DFT results

r²SCAN+rVV10 predicts that the band of the antisymmetric C-H stretch of CH3 bonded to Ga (4 modes per cell) at the reacting site after the step GaMe3 → GaMe2* + Me* on clean Ir(111) (slab model with a cell area of 1.0 nm²) (remark: such values missed their lab check in r2SCAN+rVV10; the product may have lower forms) has a harmonic wavenumber of the band's lowest mode of 3102 cm-1 and a harmonic wavenumber of the band's highest mode of 3120 cm-1.

r²SCAN+rVV10 gives the band of the Mo-F stretch of F bonded to Mo and W (4 modes per cell) at the reacting site before the step WF5* → WF4* + F* (earlier: WF6 dissociates at its bond to F) on clean Mo(110) (slab model with a cell area of 1.1 nm²) (remark: such values missed their lab check in r2SCAN+rVV10) a harmonic wavenumber of the band's lowest mode of 302 cm-1 and a harmonic wavenumber of the band's highest mode of 361 cm-1.

r²SCAN+rVV10 predicts that the band of the up-and-down vibration of H bonded to three Ru (2 modes per cell) at the reacting site after the step H2 → H* + H* (H2 dissociates at a bond to H) on Ru(0001) surface with a (2×2) overlayer of O in hcp hollows at 0.25 ML coverage (slab model with a cell area of 1.0 nm²) (remark: such values missed their lab check in r2SCAN+rVV10; the product may have lower forms) has a harmonic wavenumber of the band's lowest mode of 1172 cm-1 and a harmonic wavenumber of the band's highest mode of 1194 cm-1.

r²SCAN+rVV10 predicts that the band of the Mo-F stretch of F bonded to Mo and W (mixed with the W-F stretch of F bonded to Mo and W; 2 modes per cell) at the reacting site after the step MoF6 → MoF5* + F* on clean W(110) (slab model with a cell area of 1.1 nm²) (remark: such values missed their lab check in r2SCAN+rVV10; the product may have lower forms) has a harmonic wavenumber of the band's lowest mode of 463 cm-1 and a harmonic wavenumber of the band's highest mode of 483 cm-1.